DFT results

Within harmonic transition-state theory on RPBE//rev-vdW-DF2, the reaction Pt(MeCp)* + H* → Pt* + MeCpH* on Si-terminated PtSi(011) (axes b < a < c) (MeCpH: 1-methylcyclopentadiene) (remark: the saddle is only one stage's, and another may be higher; DFT didn't follow the whole path; the saddle is mainly another motion than the bond's breaking) is found to have a log10 of the site-normalized forward rate constant in s⁻¹ at unit coverages, 200 °C of -7.5, a log10 of the site-normalized forward rate constant in s⁻¹ at unit coverages, 300 °C of -4.2, a log10 of the site-normalized forward rate constant in s⁻¹ at unit coverages, 400 °C of -2.0 and a log10 of the reverse reaction rate per site in s⁻¹ at unit coverages and 300 °C of -0.2.

Within PBE0-D3(BJ)//ωB97X-D3(BJ), the product complex of the gas-phase reaction SiCl3(CH2CH2CH3) + Si(NH2)(OSiH3)3 → SiCl2(NH2)(CH2CH2CH3) + SiCl(OSiH3)3 (singlet; second reactant: a molecular model of an amino group on oxide; surface modeled: silicon oxynitride) (remark: not checked against measurements) is found to have an enthalpy at 298 K with respect to the infinitely separated reactants of -30.6 kJ mol⁻¹.

Within ωB97M-V//ωB97X-D3(BJ), gaseous Si(O)MeCl (name: chloro(methyl)oxosilicon) is found to have an O 2p character of the vertically ionized orbital of 83 %, a Cl 3p character of the vertically ionized orbital of 6 %, a C 2p character of the vertically ionized orbital of 4 % and an rms radius of the orbital vacated by ionization without geometry relaxation of 1.3 angstrom.

the gas-phase dissociative electron attachment e⁻ + SnMe3(SiH3) → SnMe2(SiH3)⁻ + CH3 was studied in CCSD(T)//ωB97X-D3(BJ) (remark: not checked against measurements), where its thermodynamic threshold (T = 0 K) equals 0.97 eV.

ZrO2 (polar orthorhombic, No. 29) doped with Sc and Nb on 6.25% and 6.25% of the cation sites respectively (zero stress, single Zr28Sc2Nb2O64 SQS, homogeneous polarization switching via Pbcm, O ions crossing the cation planes) was studied in GGA-PBEsol (remark: not checked against measurements), where its barrier height for polarization switching equals 127.0 meV per formula unit, its energy of the polarization-reversed state with respect to the starting state, for a fixed dopant arrangement equals 0.8 meV per formula unit and its spontaneous polarization Ps (half the switched charge along c) equals 66.5 μC cm⁻².

Co(Me-amd)2 adsorbed on Co(0001) (Me-amd: N,N'-dimethylacetamidinate) was studied in detailed balance with unit sticking on rev-vdW-DF2 (remark: this method missed its lab check on binding energies), where its log10 of the thermal desorption rate constant k_des in s⁻¹ at 200 °C equals -11.3, its log10 of the thermal desorption rate constant k_des in s⁻¹ at 300 °C equals -5.0 and its log10 of the thermal desorption rate constant k_des in s⁻¹ at 400 °C equals -0.5.

Within RPBE//r2SCAN+rVV10, the reaction Ni(py)2* + 2 Cl* → Ni vacancy + NiCl2(py)2(g) (py = pyridine) at a top Ni atom (originally bonded to 5 Cl) on NiCl2(10-14) (1.44 nm² cell) (remark: not checked against measurements; a structure isn't fully relaxed; another spin state is close in energy; its electronic state is in doubt) is found to have a desorption energy of the etching product of 0.00 eV.

Within binary-encounter-Bethe (BEB) theory on Hartree-Fock orbitals with an ωB97M-V threshold, gaseous Se(CF3) (name: (trifluoromethyl)selenium) (remark: not checked against measurements) is found to have a total electron-impact ionization cross section at the peak of 7.49 Å² and an electron kinetic energy at the ionisation cross-section peak (E_peak) of 94 eV.